Computed values

We ran r²SCAN + SOC + a Boltzmann size-effect model on Rh (space group Fm-3m) (averaged over orientations, single crystal with fully diffuse surfaces) and found that its resistivity at 295 K for a film thickness of 5 nm is 7.98 uOhm cm, its resistivity at 295 K for a film thickness of 10 nm is 6.37 uOhm cm, its resistivity at 295 K for a film thickness of 20 nm is 5.54 uOhm cm and its resistivity at 295 K for a film thickness of 50 nm is 5.07 uOhm cm. When ZrSi2 (space group Cmcm) ((100) top surface, current along [001], single crystal with fully diffuse surfaces) is calculated with r²SCAN + a Boltzmann size-effect model (remark: not checked against measurements; its bulk resistivity comes from a calculation that missed its lab check), the resistivity at 295 K for a film thickness of 5 nm is 31.8 uOhm cm, the resistivity at 295 K for a film thickness of 10 nm is 22.6 uOhm cm and the resistivity at 295 K for a film thickness of 20 nm is 17.4 uOhm cm. When D019 MoRh3 (grain-boundary-free, perfectly rough surfaces (p = 0), orientationally averaged) is calculated with r²SCAN + a Boltzmann size-effect model (remark: not checked against measurements; its bulk resistivity comes from a calculation that missed its lab check), the resistivity at 295 K for a film thickness of 5 nm is 30.0 uOhm cm, the resistivity at 295 K for a film thickness of 10 nm is 24.9 uOhm cm, the resistivity at 295 K for a film thickness of 20 nm is 22.2 uOhm cm and the resistivity at 295 K for a film thickness of 50 nm is 20.6 uOhm cm. When rock-salt HfN (grain-boundary-free, perfectly rough surfaces (p = 0), orientationally averaged) is calculated with r²SCAN + SOC + a Boltzmann size-effect model (remark: not checked against measurements; its bulk resistivity comes from a calculation that missed its lab check), the resistivity at 295 K for a film thickness of 5 nm is 22.6 uOhm cm, the resistivity at 295 K for a film thickness of 10 nm is 19.2 uOhm cm, the resistivity at 295 K for a film thickness of 20 nm is 17.6 uOhm cm and the resistivity at 295 K for a film thickness of 50 nm is 16.7 uOhm cm. When CrB-type NbB (space group #63) (monocrystalline with (100) top facet, current flow in the plane of that facet and normal to [001], zero surface specularity) is calculated with r²SCAN + a Boltzmann size-effect model (remark: not checked against measurements; its bulk resistivity comes from a calculation that missed its lab check), the resistivity at 295 K for a film thickness of 5 nm is 19.1 uOhm cm, the resistivity at 295 K for a film thickness of 10 nm is 14.2 uOhm cm and the resistivity at 295 K for a film thickness of 20 nm is 11.4 uOhm cm. We ran PBEsol + a Boltzmann size-effect model on TiRh3 (space group Pm-3m) (averaged over orientations, single crystal with fully diffuse surfaces) (remark: not checked against measurements; its bulk resistivity comes from a calculation that missed its lab check) and found that its resistivity at 295 K for a film thickness of 5 nm is 18.3 uOhm cm, its resistivity at 295 K for a film thickness of 10 nm is 14.8 uOhm cm, its resistivity at 295 K for a film thickness of 20 nm is 12.9 uOhm cm and its resistivity at 295 K for a film thickness of 50 nm is 11.8 uOhm cm. We ran r²SCAN + a Boltzmann size-effect model on YPd (space group #63) (single-crystalline, (111) top surface, I ∥ [1-10], specularity parameter p = 0 at all surfaces) (remark: not checked against measurements; its bulk resistivity comes from a calculation that missed its lab check) and found that its resistivity at 295 K for a film thickness of 5 nm is 53.4 uOhm cm, its resistivity at 295 K for a film thickness of 10 nm is 39.2 uOhm cm and its resistivity at 295 K for a film thickness of 20 nm is 32.0 uOhm cm. When Ni5Al3 (space group #65) (top surface (111), transport along [1-10], monocrystalline, completely diffuse boundary scattering, cell chosen with a < b) is calculated with r²SCAN + a Boltzmann size-effect model (remark: not checked against measurements; its bulk resistivity comes from a calculation that missed its lab check), the resistivity at 295 K for a film thickness of 5 nm is 29.3 uOhm cm, the resistivity at 295 K for a film thickness of 10 nm is 22.4 uOhm cm and the resistivity at 295 K for a film thickness of 20 nm is 18.7 uOhm cm. We ran RPBE + a Boltzmann size-effect model on beta1-NiZn (space group #123) (grain-boundary-free, perfectly rough surfaces (p = 0), orientationally averaged) (remark: not checked against measurements; its bulk resistivity comes from a calculation that missed its lab check) and found that its resistivity at 295 K for a film thickness of 5 nm is 15.3 uOhm cm, its resistivity at 295 K for a film thickness of 10 nm is 10.3 uOhm cm, its resistivity at 295 K for a film thickness of 20 nm is 7.55 uOhm cm and its resistivity at 295 K for a film thickness of 50 nm is 5.77 uOhm cm. We ran r²SCAN + a Boltzmann size-effect model on Ni5Ga3 (space group #65) (top surface (101), transport along [010], monocrystalline, completely diffuse boundary scattering, cell chosen with a < b) (remark: not checked against measurements; its bulk resistivity comes from a calculation that missed its lab check) and found that its resistivity at 295 K for a film thickness of 5 nm is 32.6 uOhm cm, its resistivity at 295 K for a film thickness of 10 nm is 24.8 uOhm cm and its resistivity at 295 K for a film thickness of 20 nm is 20.5 uOhm cm. We ran r²SCAN + a Boltzmann size-effect model on half-Heusler MgNiBi (space group #216) (single-crystalline, (001) top surface, I ∥ [110], specularity parameter p = 0 at all surfaces) (remark: not checked against measurements; its bulk resistivity comes from a calculation that missed its lab check) and found that its resistivity at 295 K for a film thickness of 5 nm is 20.6 uOhm cm, its resistivity at 295 K for a film thickness of 10 nm is 15.6 uOhm cm and its resistivity at 295 K for a film thickness of 20 nm is 12.7 uOhm cm. When Ta2N (space group #164) (single-crystalline, (11-20) top surface, I ∥ [0001], specularity parameter p = 0 at all surfaces) is calculated with r²SCAN + a Boltzmann size-effect model (remark: not checked against measurements; its bulk resistivity comes from a calculation that missed its lab check), the resistivity at 295 K for a film thickness of 5 nm is 19.7 uOhm cm, the resistivity at 295 K for a film thickness of 10 nm is 16.0 uOhm cm and the resistivity at 295 K for a film thickness of 20 nm is 14.3 uOhm cm. We ran PBEsol + a Boltzmann size-effect model on L10 PdCd (grain-boundary-free, perfectly rough surfaces (p = 0), orientationally averaged) (remark: not checked against measurements; its bulk resistivity comes from a calculation that missed its lab check) and found that its resistivity at 295 K for a film thickness of 5 nm is 14.5 uOhm cm, its resistivity at 295 K for a film thickness of 10 nm is 9.41 uOhm cm, its resistivity at 295 K for a film thickness of 20 nm is 6.54 uOhm cm and its resistivity at 295 K for a film thickness of 50 nm is 4.64 uOhm cm. When Ti2SnC MAX phase (space group P63/mmc) (averaged over orientations, single crystal with fully diffuse surfaces) is calculated with RPBE + a Boltzmann size-effect model (remark: not checked against measurements; its bulk resistivity comes from a calculation that missed its lab check), the resistivity at 295 K for a film thickness of 5 nm is 35.6 uOhm cm, the resistivity at 295 K for a film thickness of 10 nm is 27.0 uOhm cm, the resistivity at 295 K for a film thickness of 20 nm is 22.5 uOhm cm and the resistivity at 295 K for a film thickness of 50 nm is 19.9 uOhm cm. We ran r²SCAN + a Boltzmann size-effect model on CaCu5-type SrCu5 (single-crystalline, (0001) top surface, I ∥ [11-20], specularity parameter p = 0 at all surfaces) (remark: not checked against measurements; its bulk resistivity comes from a calculation that missed its lab check) and found that its resistivity at 295 K for a film thickness of 5 nm is 23.4 uOhm cm, its resistivity at 295 K for a film thickness of 10 nm is 18.8 uOhm cm and its resistivity at 295 K for a film thickness of 20 nm is 16.1 uOhm cm. When CaZn2Al2 (space group #139) (monocrystalline with (101) top facet, current flow in the plane of that facet and normal to [010], zero surface specularity) is calculated with r²SCAN + a Boltzmann size-effect model (remark: not checked against measurements; its bulk resistivity comes from a calculation that missed its lab check), the resistivity at 295 K for a film thickness of 5 nm is 23.2 uOhm cm, the resistivity at 295 K for a film thickness of 10 nm is 16.7 uOhm cm and the resistivity at 295 K for a film thickness of 20 nm is 13.3 uOhm cm. We ran r²SCAN + a Boltzmann size-effect model on Pd5AgP (space group P4/mmm) (averaged over orientations, single crystal with fully diffuse surfaces) (remark: not checked against measurements; its bulk resistivity comes from a calculation that missed its lab check) and found that its resistivity at 295 K for a film thickness of 5 nm is 21.8 uOhm cm, its resistivity at 295 K for a film thickness of 10 nm is 15.9 uOhm cm, its resistivity at 295 K for a film thickness of 20 nm is 12.7 uOhm cm and its resistivity at 295 K for a film thickness of 50 nm is 10.6 uOhm cm. We ran PBEsol + a Boltzmann size-effect model on L10 MgIn (grain-boundary-free, perfectly rough surfaces (p = 0), orientationally averaged) (remark: not checked against measurements; its bulk resistivity comes from a calculation that missed its lab check) and found that its resistivity at 295 K for a film thickness of 5 nm is 12.9 uOhm cm, its resistivity at 295 K for a film thickness of 10 nm is 9.15 uOhm cm, its resistivity at 295 K for a film thickness of 20 nm is 7.12 uOhm cm and its resistivity at 295 K for a film thickness of 50 nm is 5.89 uOhm cm. We ran r²SCAN + a Boltzmann size-effect model on theta-TaN (space group P-6m2) ((10-11) top surface, current in that plane and perpendicular to [-12-10], single crystal with fully diffuse surfaces) (remark: not checked against measurements; its bulk resistivity comes from a calculation that missed its lab check) and found that its resistivity at 295 K for a film thickness of 5 nm is 300 uOhm cm, its resistivity at 295 K for a film thickness of 10 nm is 188 uOhm cm and its resistivity at 295 K for a film thickness of 20 nm is 123 uOhm cm. We ran RPBE + a Boltzmann size-effect model on CaZn5 (space group #191) (grain-boundary-free, perfectly rough surfaces (p = 0), orientationally averaged) (remark: not checked against measurements; its bulk resistivity comes from a calculation that missed its lab check) and found that its resistivity at 295 K for a film thickness of 5 nm is 28.7 uOhm cm, its resistivity at 295 K for a film thickness of 10 nm is 22.3 uOhm cm, its resistivity at 295 K for a film thickness of 20 nm is 19.0 uOhm cm and its resistivity at 295 K for a film thickness of 50 nm is 17.1 uOhm cm. When MoPt2 (space group #71) (single-crystalline, (110) top surface, I ∥ [1-11], specularity parameter p = 0 at all surfaces) is calculated with PBEsol + a Boltzmann size-effect model (remark: not checked against measurements; its bulk resistivity comes from a calculation that missed its lab check; the lattice has imaginary phonons at 295 K in one or more functionals), the resistivity at 295 K for a film thickness of 5 nm is 38.2 uOhm cm, the resistivity at 295 K for a film thickness of 10 nm is 30.2 uOhm cm and the resistivity at 295 K for a film thickness of 20 nm is 26.1 uOhm cm. When Zr2Si (space group I4/mcm) ((001) top surface, current in that plane and perpendicular to [100], single crystal with fully diffuse surfaces) is calculated with r²SCAN + a Boltzmann size-effect model (remark: not checked against measurements; its bulk resistivity comes from a calculation that missed its lab check), the resistivity at 295 K for a film thickness of 5 nm is 58.7 uOhm cm, the resistivity at 295 K for a film thickness of 10 nm is 45.9 uOhm cm and the resistivity at 295 K for a film thickness of 20 nm is 38.6 uOhm cm. We ran r²SCAN + a Boltzmann size-effect model on Heusler ScCu2In (single-crystalline, (111) top surface, I ∥ [10-1], specularity parameter p = 0 at all surfaces) (remark: not checked against measurements; its bulk resistivity comes from a calculation that missed its lab check) and found that its resistivity at 295 K for a film thickness of 5 nm is 31.4 uOhm cm, its resistivity at 295 K for a film thickness of 10 nm is 22.6 uOhm cm and its resistivity at 295 K for a film thickness of 20 nm is 18.0 uOhm cm. We ran PBEsol + a Boltzmann size-effect model on α-NbPd3 (grain-boundary-free, perfectly rough surfaces (p = 0), orientationally averaged) (remark: not checked against measurements; its bulk resistivity comes from a calculation that missed its lab check) and found that its resistivity at 295 K for a film thickness of 5 nm is 27.0 uOhm cm, its resistivity at 295 K for a film thickness of 10 nm is 20.3 uOhm cm, its resistivity at 295 K for a film thickness of 20 nm is 16.6 uOhm cm and its resistivity at 295 K for a film thickness of 50 nm is 14.4 uOhm cm. We ran r²SCAN + a Boltzmann size-effect model on YCo2Si2 (space group I4/mmm) ((111) top surface, current in that plane and perpendicular to [1-10], single crystal with fully diffuse surfaces) (remark: not checked against measurements; its bulk resistivity comes from a calculation that missed its lab check) and found that its resistivity at 295 K for a film thickness of 5 nm is 17.4 uOhm cm, its resistivity at 295 K for a film thickness of 10 nm is 13.0 uOhm cm and its resistivity at 295 K for a film thickness of 20 nm is 10.7 uOhm cm. We ran r²SCAN + a Boltzmann size-effect model on Au2InGa2 (space group #194) (monocrystalline with (10-11) top facet, current flow in the plane of that facet and normal to [-12-10], zero surface specularity) (remark: not checked against measurements; its bulk resistivity comes from a calculation that missed its lab check) and found that its resistivity at 295 K for a film thickness of 5 nm is 43.4 uOhm cm, its resistivity at 295 K for a film thickness of 10 nm is 32.0 uOhm cm and its resistivity at 295 K for a film thickness of 20 nm is 25.8 uOhm cm. We ran r²SCAN + a Boltzmann size-effect model on body-centered tetragonal In (monocrystalline with (111) top facet, current flow in the plane of that facet and normal to [1-10], zero surface specularity) and found that its resistivity at 295 K for a film thickness of 5 nm is 17.2 uOhm cm, its resistivity at 295 K for a film thickness of 10 nm is 13.5 uOhm cm and its resistivity at 295 K for a film thickness of 20 nm is 11.7 uOhm cm. We ran r²SCAN + a Boltzmann size-effect model on Ti3SiC2 (space group P63/mmc) ((10-10) top surface, current along [-12-10], single crystal with fully diffuse surfaces) (remark: not checked against measurements; its bulk resistivity comes from a calculation that missed its lab check) and found that its resistivity at 295 K for a film thickness of 5 nm is 33.4 uOhm cm, its resistivity at 295 K for a film thickness of 10 nm is 25.8 uOhm cm and its resistivity at 295 K for a film thickness of 20 nm is 21.4 uOhm cm. When NbAu2 (space group #191) (grain-boundary-free, perfectly rough surfaces (p = 0), orientationally averaged) is calculated with r²SCAN + SOC + a Boltzmann size-effect model (remark: not checked against measurements; its bulk resistivity comes from a calculation that missed its lab check; the phonons aren't converged; the lattice has imaginary phonons at 295 K in one or more functionals), the resistivity at 295 K for a film thickness of 5 nm is 50.3 uOhm cm, the resistivity at 295 K for a film thickness of 10 nm is 38.2 uOhm cm, the resistivity at 295 K for a film thickness of 20 nm is 31.7 uOhm cm and the resistivity at 295 K for a film thickness of 50 nm is 27.8 uOhm cm. We ran r²SCAN + a Boltzmann size-effect model on L10 PtZn (single-crystalline, (111) top surface, I ∥ [1-10], specularity parameter p = 0 at all surfaces) (remark: not checked against measurements; its bulk resistivity comes from a calculation that missed its lab check) and found that its resistivity at 295 K for a film thickness of 5 nm is 12.5 uOhm cm, its resistivity at 295 K for a film thickness of 10 nm is 8.56 uOhm cm and its resistivity at 295 K for a film thickness of 20 nm is 6.27 uOhm cm. When L10 TiGa (space group P4/mmm) ((001) top surface, current along [100], single crystal with fully diffuse surfaces) is calculated with r²SCAN + a Boltzmann size-effect model (remark: not checked against measurements; its bulk resistivity comes from a calculation that missed its lab check), the resistivity at 295 K for a film thickness of 5 nm is 16.7 uOhm cm, the resistivity at 295 K for a film thickness of 10 nm is 14.3 uOhm cm and the resistivity at 295 K for a film thickness of 20 nm is 13.1 uOhm cm. We ran r²SCAN + a Boltzmann size-effect model on CrB-type HfAl (monocrystalline with (110) top facet, current flow in the plane of that facet and normal to [001], zero surface specularity) (remark: not checked against measurements; its bulk resistivity comes from a calculation that missed its lab check) and found that its resistivity at 295 K for a film thickness of 5 nm is 67.0 uOhm cm, its resistivity at 295 K for a film thickness of 10 nm is 53.8 uOhm cm and its resistivity at 295 K for a film thickness of 20 nm is 47.2 uOhm cm.